First-principles data

At the HSE06 on r2SCAN geometries level, an O atom (bonded to 3 In; 3.45 Å from the defect) at interstitial H (charge -1; as a hydroxyl; nearest metals In at 2.6 Å, In at 2.7 Å, In at 2.8 Å, Zn at 3.2 Å and In at 3.2 Å) in In-Ga-Zn oxide (amorphous, 4:1:1 metal atomic ratio) (remark: such values missed their lab check; a learned potential made the glass; it may ionize in a larger cell; metals trap two of the electrons, and in HSE06 such forms are almost never as stable as charge +1) shows a ¹⁷O C_Q of 5.28 MHz.
At the LAK on r2SCAN geometries level, an O atom (bonded to 3 In; 3.60 Å from the defect) at an O vacancy (charge 0; the missing O was bonded to 2 In and 2 Zn; nearest metals In at 1.8 Å, In at 1.9 Å, Zn at 2.0 Å, Zn at 2.6 Å and Ga at 3.7 Å) in In-Ga-Zn oxide (amorphous, 5:1:6 metal atomic ratio) (remark: such values missed their lab check; a learned potential made the glass) shows a ¹⁷O C_Q of 3.98 MHz.
According to LAK on r2SCAN geometries, an O atom (bonded to 3 In at 2.07 to 2.17 Å) in In-Ga-Zn oxide (amorphous, 3:1:1 metal atomic ratio) (quenched sample no. 8, free of defects) (remark: such values missed their lab check; a learned potential made the glass) has a ¹⁷O C_Q of 4.00 MHz.
According to LAK on r2SCAN geometries, an O atom (bonded to 3 In and 1 Ga at 1.89 to 2.46 Å) in amorphous In-Ga oxide (In:Ga = 2:1) (defect-free, quenched sample 5) (remark: such values missed their lab check; a learned potential made the glass) has a ¹⁷O C_Q of 1.36 MHz.
At the HSE06 on r2SCAN geometries level, an O atom (bonded to 3 Ga; 2.96 Å from the defect) at an O vacancy holding one H (charge -1; as H on metal; the missing O was bonded to 1 In and 2 Ga; nearest metals Ga at 1.6 Å, In at 1.7 Å, Ga at 2.2 Å, Ga at 3.3 Å and In at 3.4 Å) in amorphous ternary oxide containing indium and gallium in a mole ratio of 1 to 5 (remark: such values missed their lab check; a learned potential made the glass; metals trap two of the electrons, and in HSE06 such forms are almost never as stable as charge +1; includes a lasting rearrangement of the glass) shows a ¹⁷O C_Q of 5.68 MHz.
At the HSE06 on r2SCAN geometries level, an O atom (bonded to 3 Ga and 1 Zn; 3.17 Å from the defect) at an O vacancy (charge +2; the missing O was bonded to 1 In and 2 Ga; nearest metals In at 2.4 Å, Ga at 2.4 Å, Zn at 2.7 Å, Zn at 2.8 Å and Zn at 3.0 Å) in In-Ga-Zn oxide (amorphous, 1:2:1 metal atomic ratio) (remark: such values missed their lab check; a learned potential made the glass; the sign means little, as η is near 1) shows a ¹⁷O C_Q of -1.74 MHz.
According to LAK on r2SCAN geometries, an O atom (bonded to 2 In and 1 Ga; 3.91 Å from the defect) at interstitial H (charge -1; as a hydroxyl; nearest metals Zn at 2.3 Å, Zn at 2.4 Å, Zn at 2.5 Å, Zn at 2.6 Å and In at 2.8 Å) in In-Ga-Zn oxide (amorphous, 2:1:3 metal atomic ratio) (remark: such values missed their lab check; a learned potential made the glass; metals trap two of the electrons, and in HSE06 such forms are almost never as stable as charge +1; includes a lasting rearrangement of the glass) has a ¹⁷O C_Q of 4.17 MHz.
At the LAK on r2SCAN geometries level, an O atom (bonded to 2 In and 2 Zn; 3.98 Å from the defect) at an O vacancy holding one H (charge -1; as H on metal; the missing O was bonded to 1 In, 2 Ga and 1 Zn; nearest metals In at 1.6 Å, Ga at 2.0 Å, Ga at 2.1 Å, Zn at 2.7 Å and Ga at 3.5 Å) in In-Ga-Zn oxide (amorphous, 2:3:1 metal atomic ratio) (remark: such values missed their lab check; a learned potential made the glass; it may ionize in a larger cell; metals trap two of the electrons, and in HSE06 such forms are almost never as stable as charge +1) shows a ¹⁷O C_Q of 1.14 MHz.
At the HSE06 on r2SCAN geometries level, an O atom (bonded to 2 In and 1 Zn; 3.99 Å from the defect) at interstitial H (charge -1; as a hydroxyl; nearest metals In at 2.5 Å, In at 2.6 Å, In at 2.6 Å, Ga at 2.7 Å and Zn at 3.0 Å) in In-Ga-Zn oxide (amorphous, 5:1:3 metal atomic ratio) (remark: such values missed their lab check; a learned potential made the glass; it may ionize in a larger cell; metals trap two of the electrons, and in HSE06 such forms are almost never as stable as charge +1) shows a ¹⁷O C_Q of 3.29 MHz.
At the r2SCAN meta-GGA level, an O atom (bonded to 3 Ga; 3.11 Å from the defect) at interstitial H (charge -1; as H on metal; nearest metals Ga at 1.5 Å, Ga at 2.4 Å, Ga at 3.1 Å, Ga at 3.2 Å and Ga at 3.3 Å) in a-Ga₂O₃ (remark: such values missed their lab check; a learned potential made the glass; usually not the lowest form at this charge) shows a ¹⁷O C_Q of 5.24 MHz and an electric-field-gradient (EFG) asymmetry η of 0.28.
According to r2SCAN with semicore states, an O atom (bonded to 3 Ga at 1.83 to 2.02 Å) in amorphous In-Ga-Zn oxide (In:Ga:Zn = 1:3:2) (defect-free, quenched sample 6) (remark: such values missed their lab check; a learned potential made the glass) has a ¹⁷O C_Q of 3.30 MHz.
At the HSE06 on r2SCAN geometries level, an O atom (bonded to 1 Ga and 3 Zn; 3.65 Å from the defect) at an O vacancy holding one H (charge +1; as H on metal; the missing O was bonded to 1 Ga and 2 Zn; nearest metals Zn at 1.8 Å, Ga at 1.8 Å, Ga at 2.8 Å, Zn at 2.9 Å and Zn at 3.4 Å) in In-Ga-Zn oxide (amorphous, 1:3:6 metal atomic ratio) (remark: such values missed their lab check; a learned potential made the glass) shows a ¹⁷O C_Q of 5.77 MHz.
According to HSE06 on r2SCAN geometries, an O atom (bonded to 4 Zn; 2.67 Å from the defect) at an O vacancy (charge 0; the missing O was bonded to 1 In and 3 Zn; nearest metals In at 2.1 Å, Zn at 2.2 Å, Zn at 2.5 Å, Zn at 2.7 Å and Zn at 3.1 Å) in amorphous ternary oxide containing indium and zinc in a mole ratio of 1 to 5 (remark: such values missed their lab check; a learned potential made the glass; it may ionize in a larger cell) has a ¹⁷O C_Q of -2.17 MHz.
At the r2SCAN meta-GGA level, an O atom (bonded to 1 Ga and 3 Zn; 3.26 Å from the defect) at interstitial H (charge +1; as a hydroxyl; nearest metals Ga at 2.4 Å, Zn at 2.4 Å, Ga at 3.0 Å, Zn at 3.1 Å and Zn at 3.5 Å) in amorphous ternary oxide containing gallium and zinc in a mole ratio of 1 to 1 (remark: such values missed their lab check; a learned potential made the glass; the sign means little, as η is near 1) shows a ¹⁷O C_Q of -2.65 MHz and an electric-field-gradient (EFG) asymmetry η of 0.99.
At the r2SCAN meta-GGA level, an O atom (bonded to 3 In and 1 Ga; 3.40 Å from the defect) at interstitial H (charge +1; as a hydroxyl; nearest metals In at 2.7 Å, In at 2.7 Å, In at 2.8 Å, Ga at 3.1 Å and In at 3.5 Å) in amorphous ternary oxide containing indium and gallium in a mole ratio of 3 to 1 (remark: such values missed their lab check; a learned potential made the glass) shows a ¹⁷O C_Q of 2.68 MHz and an electric-field-gradient (EFG) asymmetry η of 0.64.
At the LAK on r2SCAN geometries level, an O atom (bonded to 2 Ga and 1 Zn; 2.81 Å from the defect) at interstitial H (charge -1; as H on metal; nearest metals Ga at 1.5 Å, Zn at 2.1 Å, Ga at 2.5 Å, Ga at 2.8 Å and Ga at 2.9 Å) in amorphous ternary oxide containing gallium and zinc in a mole ratio of 5 to 1 (remark: such values missed their lab check; a learned potential made the glass; usually not the lowest form at this charge) shows a ¹⁷O C_Q of 5.59 MHz.
At the HSE06 on r2SCAN geometries level, an O atom (neighbours Zn at 1.98 Å (which has 4 O), In at 2.18 Å (5 O), In at 2.23 Å (6 O), Zn at 2.24 Å (3 O); 3.2 Å from the defect) at an O vacancy (charge 0; the missing O was bonded to 3 Zn; nearest metals Zn at 1.5 Å, Zn at 1.7 Å, Zn at 1.7 Å, Zn at 2.9 Å and Zn at 3.2 Å) in amorphous ternary oxide containing indium and zinc in a mole ratio of 1 to 2 (remark: such values missed their lab check; a learned potential made the glass) shows a ¹⁷O C_Q of 2.22 MHz and an electric-field-gradient (EFG) asymmetry η of 0.41.
At the HSE06 on r2SCAN geometries level, an O atom (bonded to 4 In; 3.27 Å from the defect) at an O vacancy holding one H (charge +1; as H on metal; the missing O was bonded to 2 In and 2 Zn; nearest metals Zn at 2.2 Å, Zn at 2.3 Å, In at 2.3 Å, In at 2.6 Å and In at 3.0 Å) in amorphous ternary oxide containing indium and zinc in a mole ratio of 2 to 1 (remark: such values missed their lab check; a learned potential made the glass) shows a ¹⁷O C_Q of -1.59 MHz.
At the LAK on r2SCAN geometries level, an O atom (bonded to 2 In, 1 Ga and 1 Zn at 1.87 to 2.23 Å) in In-Ga-Zn oxide (amorphous, 3:2:1 metal atomic ratio) (quenched sample no. 5, free of defects) (remark: such values missed their lab check; a learned potential made the glass) shows a ¹⁷O C_Q of -2.77 MHz.
At the r2SCAN meta-GGA level, an O atom (bonded to 1 In and 2 Ga; 2.94 Å from the defect) at an O vacancy (charge 0; the missing O was bonded to 2 Ga and 1 Zn; nearest metals Ga at 1.6 Å, Zn at 1.7 Å, Ga at 2.2 Å, Ga at 2.6 Å and In at 3.3 Å) in In-Ga-Zn oxide (amorphous, 1:4:1 metal atomic ratio) (remark: such values missed their lab check; a learned potential made the glass) shows a ¹⁷O C_Q of 6.07 MHz and an electric-field-gradient (EFG) asymmetry η of 0.31.
According to HSE06 on r2SCAN geometries, an O atom (bonded to 3 In; 3.94 Å from the defect) at interstitial H (charge +1; as a hydroxyl; nearest metals Zn at 2.5 Å, In at 2.7 Å, Zn at 2.7 Å, In at 2.8 Å and In at 3.5 Å) in In-Ga-Zn oxide (amorphous, 2:1:2 metal atomic ratio) (remark: such values missed their lab check; a learned potential made the glass; includes a lasting rearrangement of the glass; the sign means little, as η is near 1) has a ¹⁷O C_Q of -3.02 MHz.
At the LAK on r2SCAN geometries level, an O atom (of a hydroxyl; neighbours Zn at 2.09 Å (which has 4 O), In at 2.16 Å (6 O), In at 2.32 Å (5 O); H at 0.995 Å; 1.0 Å from the defect) at interstitial H (charge +1; as a hydroxyl; nearest metals Zn at 2.5 Å, Zn at 2.5 Å, In at 2.7 Å, In at 2.7 Å and In at 2.7 Å) in In-Ga-Zn oxide (amorphous, 1:1:2 metal atomic ratio) (remark: such values missed their lab check; a learned potential made the glass; includes a lasting rearrangement of the glass) shows a ¹⁷O C_Q of -4.69 MHz and an electric-field-gradient (EFG) asymmetry η of 0.51.
According to LAK on r2SCAN geometries, an O atom (bonded to 2 In and 2 Ga; 3.90 Å from the defect) at an O vacancy holding two H (charge +2; as one H on metal and a hydroxyl; the missing O was bonded to 2 In and 1 Ga; nearest metals Ga at 1.8 Å, In at 2.3 Å, In at 2.9 Å, In at 3.7 Å and Ga at 3.7 Å) in amorphous ternary oxide containing indium and gallium in a mole ratio of 1 to 1 (remark: such values missed their lab check; a learned potential made the glass) has a ¹⁷O C_Q of -2.62 MHz.
At the HSE06 on r2SCAN geometries level, an O atom (bonded to 2 In and 2 Ga; to 2 In and 1 Ga without the defect; 2.93 Å from the defect) at an O vacancy with one H 2.9 Å away (charge -1; as H on metal; the missing O was bonded to 2 In, 1 Ga and 1 Zn; the metals nearest to the vacant site are Ga at 1.6 Å, In at 1.9 Å, Zn at 2.3 Å, In at 2.3 Å and Zn at 3.0 Å) in In-Ga-Zn oxide (amorphous, 2:1:1 metal atomic ratio) (remark: such values missed their lab check; a learned potential made the glass; it may ionize in a larger cell; metals trap two of the electrons, and in HSE06 such forms are almost never as stable as charge +1) shows a ¹⁷O C_Q of -2.43 MHz.